Calculated properties

DFT (LDA) run on MoV10(100) (C2/m), 15.9 Å film (remark: doubtful: it includes the strain energy of another functional's geometry) finished: surface formation energy = 3.07 J/m2
DFT-PBEsol run on In2Pd4Ti3(10-10) (P-3m1), 11.5 Å film finished: electron work function = 4.22 eV